* polar Pca2₁ phase of HfO2 with 6.25 cat.% In and compensating vacancies on 1.56% of O sites, (111) film, biaxial strain ε = 0%, one quasi-random cation arrangement in a Hf30In2O63 cell: r²SCAN+rVV10 average Bader charge of In 2.00 e